First-principles data

When SiHI* → SiI* + H* on Si-terminated TiSi(210) (b < c < a) is calculated with rev-vdW-DF2, the Si-H bond length in the transition state (breaking bond) is 2.07 Å, the ν_imag of the transition state (magnitude, slab frozen) is 719 cm-1, the net QTAIM charge on the adsorbate in the transition state is -0.84 e and the zero-point energy correction to the forward activation energy is -0.09 eV.
We ran r²SCAN on diffusion of interstitial Ti in CoSi₂ (cobalt disilicide) in #225 and found that its Q_Bader(Ti), lowest-energy state is 1.29 e, its μ(Ti) in the lowest-energy state is 0.0 μ_B, its ground-state relaxation volume is 12.2 Å^3, its d_min(Ti-Si) in the lowest-energy configuration is 2.48 Å and its d_min(Ti-Co) in the lowest-energy configuration is 2.61 Å.
When SiH₃N(CH₃)₂(ad) → SiH₂N(CH₃)₂(ad) + H(ad) on Ni/Si-terminated NiSi(111) precovered with 2.6 × 10¹⁴ Si atoms/cm² (1.16 nm² cell) is calculated with RPBE//rev-vdW-DF2 (remark: the saddle is mainly another motion than the bond's breaking), the transition-state energy referenced to the vapor-phase reactant is 0.63 eV.
We ran r²SCAN on an In atom (bonded to 5 O; to 6 O without the defect; 2.19 Å from the defect) at an O vacancy (charge +2; the missing O was bonded to 2 In and 1 Zn; nearest metals Zn at 2.1 Å, In at 2.2 Å, In at 2.3 Å, In at 3.3 Å and Zn at 3.5 Å) in amorphous phase of In-Ga-Zn-O with 2:1:3 cation stoichiometry (remark: such values missed their lab check, which had only other elements; a learned potential made the glass; the sign means little, as η is near 1) and found that its quadrupole coupling constant C_Q of ¹¹⁵In is -194 MHz and its EFG asymmetry parameter η is 0.93.
When an O atom (bonded to 1 In, 1 Ga and 2 Zn at 1.95 to 2.14 Å) in low-density amorphous structure of InGaZnO₄ at 5.53 grams per cubic centimetre (defect-free, quenched sample 7) is calculated with r2SCAN with semicore states (remark: such values missed their lab check; a learned potential made the glass), the ¹⁷O C_Q is 1.95 MHz.
We ran r2SCAN-D4//ωB97X-D3(BJ) on the gas-phase dissociative electron attachment e⁻ + HfEt(NMe2) → HfEt⁻ + NMe2 (remark: not checked against measurements; the spin-orbit correction may lower a closed shell slightly too much) and found that its thermochemical onset at 0 K is 3.61 eV.
When the reaction AlMe2(OiPr) → AlC4H10O* + CH3* (AlMe2(OiPr) = isopropoxodimethylaluminium) at a full inhibitor layer of aniline (bound by aniline → C6H6N* + ½ H2; 2.0 per nm²), less one molecule per cell, on bare (110) face of tungsten (1.48 nm² cell) is calculated with optB88-vdW//r2SCAN+rVV10 (remark: not checked against measurements), the energy of the adsorbed products relative to the separated reactants is -2.70 eV.
When Co (cobalt metal) in #194 is calculated with RPBE on rescaled PBEsol geometries, the bulk electronic density of states at E_F is 0.903 states/(eV atom).
We ran HSE06 ΔSCF on r2SCAN+rVV10 geometries on an F atom (in C5HF6O2; bonded to C; one of 6 alike) of reacted hexafluoroacetylacetone (enol) (split into C5HF6O2 (on Si) and H (on O)) on dried non-crystalline SiO₂ with strained, surface-exposed Si and free OH at an areal density of 1.4 nm⁻² (coverage 0.69 per nm²) (remark: not checked against measurements; one small patch, and a learned potential made the glass; the surface is metastable, as it has a lower form; other products may be lower) and found that its ΔE_B(F 1s) vs. Hhfac(g) (F bound to C, 1.34 Å from its heavy neighbor) is -0.78 eV.
When gaseous Al(C5Me5)Me2⁺ (doublet, cation of: dimethyl(pentamethylcyclopentadienyl)aluminium) is calculated with ωB97X-D3(BJ), the shortest Al–C bond length (central atom to ligand) is 1.943 Å, the max. central atom-ligand distance d(Al-C) is 2.378 Å, the C–Al–C angle is 121 °, the smallest C-Al-C5Me5 angle is 118 degrees and the largest C-Al-C5Me5 angle is 121 degrees.
When the point defect Na_{Al} in zinc-blende aluminum monophosphide (charge -2, no free-carrier scattering, 1e20 defects/cm³) is calculated with r2SCAN + T-matrix and Boltzmann transport (remark: this method missed its lab check on dopants that give free carriers; the defect's scattering is probably a little low), the lattice thermal conductivity at 300 K with defect scattering from force-constant changes only is 45.5 W/(m·K).
We ran r2SCAN+rVV10 on CH₃ on mono-Cl-terminated Si(100)-(2×1), both dimer atoms carrying one Cl each (coverage 0.85 per nm², intact) (remark: a bond of the surface opens) and found that its adsorption-induced deformation energy of the surface is 2.61 eV, its molecular deformation energy on adsorption is 0.34 eV, its interaction energy (E_int) of the distorted fragments, adsorbate and surface is -3.72 eV, its dispersion component of the adsorption energy from the nonlocal correlation functional is -0.20 eV, its ZPE change on adsorption is 0.19 eV and its maximum harmonic frequency of the adsorbate is 3124 cm-1.
We ran r²SCAN on substitutional Si at the Al site of the Σ5 (310)[001] symmetric tilt grain boundary in CsCl-type NiAl (substituting for Al 1.9 Å from the boundary plane, one solute atom per 0.78 nm²) (remark: not checked against measurements) and found that its segregation energy from substitutional solution in the NiAl bulk (negative when the solute is bound) is -0.06 eV.
When gaseous VO(OH)2 (name: dihydroxooxovanadium) is calculated with CCSD(T)//ωB97X-D3(BJ) (remark: not checked against measurements; a large triples correction), the vertical IE is 8.88 eV and the adiabatic ionization energy (AIE) is 8.65 eV.
When the polar Pca2₁ phase of ZrO₂ with 3.12 cat.% Ca and compensating vacancies on 1.56% of O sites ((001) film at -2% biaxial strain, one quasi-random Zr31CaO63 cell, uniform polarization reversal with oxygen crossing the cation planes, through Pbcm) is calculated with PBEsol (remark: the same calculation in r2SCAN+rVV10 missed its lab check; real films switch at far lower fields), the intrinsic switching field from the maximum slope of the energy path, forward is 17.5 MV/cm and the backward-switching intrinsic E_c, from the steepest gradient of the energy–polarization path is 18.2 MV/cm.
When HCl(aq) + Al(OH)₂(OAl(OH)₂(H₂O))(H₂O)(aq) → AlCl(OH)₂(H₂O)(aq) + Al(OH)₃(H₂O)(aq) (undissociated molecules at 1 mol/L in pure water, no explicit solvent) is calculated with ωB97M-V/C-PCM//B3LYP-D4 (remark: checked against only a few measurements), the ΔG_rxn at 25 °C is 12.3 kJ mol⁻¹.
When an O atom (neighbours In at 2.12 Å (which has 6 O), In at 2.17 Å (5 O), In at 2.26 Å (6 O), In at 2.27 Å (5 O); 2.76 Å from the defect) at an O vacancy (charge +2; the missing O was bonded to 2 In and 1 Ga; nearest metals In at 2.4 Å, In at 2.5 Å, Ga at 3.0 Å, In at 3.2 Å and Ga at 3.4 Å) in non-crystalline In-Ga oxide of metal composition In:Ga = 3:1 is calculated with r²SCAN (remark: not checked against measurements; a learned potential made the glass; without the cell's charged background, about 0.2 eV higher per unit of positive charge; with the core hole its sign may differ), the initial-state O 1s core-level binding energy shift relative to the O average in the defect-free film is 0.52 eV and the defect-induced initial-state shift in the O 1s binding energy of the same atom is 0.35 eV.
We ran r2SCAN+rVV10+SOC on chromium atom replacing platinum in a free-standing 1T-PtSe₂ monolayer (remark: such values missed their lab check) and found that its charge-state transition level (1+/0) referenced to the VBM is -0.32 eV, its charge-state transition level (1+/0) under the CBM is 1.71 eV, its (+1/0) transition level referenced to vacuum is -6.07 eV, its charge-state transition level (0/1-) referenced to the VBM is 0.50 eV, its charge-state transition level (0/1-) under the CBM is 0.89 eV and its (0/-1) transition level referenced to vacuum is -5.25 eV.
We ran transition-state theory on optB88-vdW//r2SCAN+rVV10 on the reaction [C2H2O2]H* + RuO4 → [C2H2O2]ORuO2(OH)* at a full inhibitor layer of acetic acid (bound by AcOH → C2H3O2* + ½ H2; 6.7 per nm²) on bare (111) face of copper (1.48 nm² cell, gas at 10 Pa) (remark: not checked against measurements; from a constrained structure, not a true saddle; with estimated vibrations) and found that its log10 of the back-reaction rate constant in s⁻¹ at 250 °C is 9.0.
We ran scalar-relativistic r2SCAN on the Ba–Pb pair (neutral atoms, isolated) (lowest electronic state found, positive if the Pb end is positive) and found that its dipole moment at a separation of 0.9 Å is 0.57 D, its dipole moment at a separation of 1 Å is -1.36 D, its dipole moment at a separation of 1.1 Å is -2.94 D, its dipole moment at a separation of 1.2 Å is -4.34 D, its dipole moment at a separation of 1.3 Å is -5.48 D and its dipole moment at a separation of 1.4 Å is -6.27 D.
We ran rev-vdW-DF2//r2SCAN+rVV10 on the reaction [C8H17S]* + Mo(CO)6 → [C8H17S]Mo(CO)5* + CO at a full inhibitor layer of 1-octanethiol (bound by OctSH → C8H17S* + ½ H2; 5.9 per nm²), less one molecule per cell, on bare Mo(110) (1.54 nm² cell) (remark: not checked against measurements; a structure isn't fully relaxed; from a constrained structure, not a true saddle; the reference layer relaxed to a lower form) and found that its ΔE_TS (vs. separated reactants) is 2.94 eV and its activation energy E_a referenced to the adsorbed state is 3.19 eV.
When an isolated pair of neutral Co and Rb atoms (lowest electronic state found, the interaction energy over the bare nuclei's repulsion) is calculated with scalar-relativistic r2SCAN (remark: not checked against measurements; r2SCAN's free Co atom has a configuration that isn't the lowest in CCSD(T)), the screening function φ(1.5 Å) is 0.00103, the screening function φ(1.6 Å) is 0.000696, the screening function φ(1.8 Å) is 0.000269, the screening function φ(2 Å) is 7.24e-05, the screening function φ(2.2 Å) is -4.75e-05 and the screening function φ(2.4 Å) is -0.000138.
We ran r2SCAN+rVV10 on polar orthorhombic (Pca21) HfO2 with La on 6.25% of the cation sites, Ce on 3.12% of the cation sites and compensating vacancies on 1.56% of the O sites (stress-free, one quasi-random Hf29La2CeO63 cell) and found that its density is 10.063 g/cc and its ω_eff of the polar phonons is 292 cm-1.
When CsCl-type OsAl(110) with one C adatom per surface cell (102 Å² surface cell) is calculated with PBEsol+SOC + Boltzmann transport (remark: the same calculation in r2SCAN missed its lab check on pure metals; the bare face reconstructs in this cell), the fraction of drift momentum lost in surface scattering, 1 - p (0 if specular) is 0.564, the resistivity size-effect coefficient per surface, Δρ × t, thick-film limit, average over current directions is 6.56 μΩ cm nm, the (ρ − ρ_bulk)·d per surface of a thick film, current parallel to [001] is 4.75 μΩ cm nm, the (ρ − ρ_bulk)·d per surface of a thick film, current parallel to [11̄0] is 8.35 μΩ cm nm, the defect cross-section for diffuse scattering is 9.2 Å² and the surface-defect resistivity increase times thickness, referred to the clean surface, per 1 nm⁻² of defects is 1.06 μΩ cm nm.
When an In atom (neighbours O at 2.01, 2.12, 2.17, 2.40 and 2.51 Å; nearest metal Zn at 3.13 Å; 2.28 Å from the defect) at an O vacancy (charge +2; the missing O was bonded to 1 In and 2 Zn; nearest metals In at 2.3 Å, Zn at 2.6 Å, Zn at 2.9 Å, Zn at 2.9 Å and Zn at 3.1 Å) in amorphous phase of In-Ga-Zn-O with 1:3:6 cation stoichiometry is calculated with LAK on r2SCAN geometries (remark: such values missed their lab check, which had only other elements; a learned potential made the glass; the sign means little, as η is near 1), the quadrupole coupling constant C_Q of ¹¹⁵In is 277 MHz and the EFG asymmetry parameter η is 0.92.
When the gas-phase dissociative electron attachment e⁻ + SiH2FBr → SiH2Br + F⁻ is calculated with PBE0-D3(BJ)//ωB97X-D3(BJ) (remark: not checked against measurements), the thermochemical onset at 0 K is 3.03 eV.
We ran LAK on r2SCAN geometries on an O atom (bonded to 2 Ga and 1 Zn; 3.84 Å from the defect) at an O vacancy holding two H (charge 0; as two H on metals; the missing O was bonded to 2 Ga and 1 Zn; nearest metals Ga at 1.8 Å, Zn at 1.9 Å, Ga at 2.2 Å, Zn at 3.2 Å and Ga at 3.2 Å) in non-crystalline Ga-Zn oxide of metal composition Ga:Zn = 1:1 (remark: such values missed their lab check; a learned potential made the glass; the sign means little, as η is near 1) and found that its ¹⁷O C_Q is -3.21 MHz.
When the Cp-covered NbSi₂(101̄2) surface terminated by Si (2.05 nm² cell) is calculated with optB88-vdW//rev-vdW-DF2 (remark: not checked against measurements), the average formation energy per adsorbate with respect to CH₄ and H₂ gases, 0.5 adsorbates/nm² is 5.08 eV, the average formation energy per adsorbate with respect to CH₄ and H₂ gases, 1.0 adsorbates/nm² is 5.10 eV, the average formation energy per adsorbate with respect to CH₄ and H₂ gases, 1.5 adsorbates/nm² is 5.20 eV, the average formation energy per adsorbate with respect to CH₄ and H₂ gases, 2.0 adsorbates/nm² is 5.25 eV, the average formation energy per adsorbate with respect to CH₄ and H₂ gases, 2.4 adsorbates/nm² is 5.30 eV and the average formation energy per adsorbate with respect to CH₄ and H₂ gases, 3.4 adsorbates/nm² is 5.37 eV.
We ran PBEsol on the band of the antisymmetric Si-C stretch of CH3 bonded to Si (mixed with the rock of CH3 bonded to Si; 2 modes per cell) at the reacting site after the step Si-H* + SiMe3(NMe2) → Si-SiMe3* + HNMe2 on 4H-SiC(0001), with one H on each top Si atom (1.0 nm² cell) (remark: the product may have lower forms) and found that its mean internuclear distance r of the bonds taking part in the stretch is 1.885 Å.
We ran r²SCAN on H-doped InGaZnO₄ (R3m, 2.78% of O sites substituted, 1.4×10²¹ cm⁻³) (crystal with Ga and Zn in separate layers, periodic array of neutral dopants, site beside 1 Ga and 3 Zn, at the undoped r2SCAN lattice, site symmetry m, no spin-orbit coupling) (remark: the same calculation in HSE06 missed its lab check) and found that its conductivity effective mass along c (pristine host, rigid-band model, same electron density) is 0.519 m_0 and its optical mass tensor component normal to c for undoped host bands rigidly filled to the same electron density is 0.444 m_0.
When the gas-phase dissociative ionization e⁻ + TaO(NH2)2 → TaO(NH2) + NH2⁺ + 2 e⁻ is calculated with r2SCAN-D4//ωB97X-D3(BJ) (remark: not checked against measurements), the thermochemical onset at 0 K is 15.72 eV.
When Si–N bond cleavage by aqueous OH⁻ in the silicon nitride cluster model Si(NH₂)₃-NHSi(NH₂)₃ (3 further explicit waters, etchant at 1 mol/L, associative path) is calculated with LC-ωPBE-D3(BJ)/SMD//B3LYP-D4 (remark: this method missed its lab check; in ωB97M-V/SMD it lies below a neighboring minimum, so is no barrier from that side), the G(TS2) − G(separated reactants) for H transfer at 25 °C is 45.0 kJ mol⁻¹.